Calculated properties

RPBE//rev-vdW-DF2 gives atomic N coadsorbed with acetylacetonate on Mo(110) (acac preadsorbed at 2.3 per nm²) (1.75 nm² cell, acac: acetylacetonate) (remark: the same calculation in rev-vdW-DF2 missed its lab check on clean surfaces; the layer has a lower arrangement that the search missed; the clean surface's cell may differ in width) an adsorption energy relative to that on the clean surface (positive = destabilized) of 0.12 eV. optB88-vdW//rev-vdW-DF2 gives CH2CH2OH adsorbed on Ru(0001) precovered with 1.9 chd per nm² (1.59 nm² cell, chd: 1,3-cyclohexadiene) (remark: the same calculation in rev-vdW-DF2 missed its lab check on clean surfaces; the clean surface's cell may differ in width) an adsorption energy relative to that on the clean surface (positive = destabilized) of 0.16 eV. RPBE//rev-vdW-DF2 gives adsorbed RhCl₃ on Rh(111) with preadsorbed Cl at 6.0 atoms/nm² (surface cell area 1.01 nm²) (remark: the same calculation in rev-vdW-DF2 missed its lab check on clean surfaces; an adsorbed state may be short-lived; it may split as it lands) an adsorption energy relative to that on the clean surface (positive = destabilized) of 2.26 eV.